crystal	symmetry	functional	400–700 nm absorption cross section per volume of a sphere in water in the small-particle limit [μm²/μm³]	700–1350 nm absorption cross section per volume of a sphere in water in the small-particle limit [μm²/μm³]
SrMg$_{2}$Ga$_{4}$Al	R-3m	r2SCAN	8.4	2.1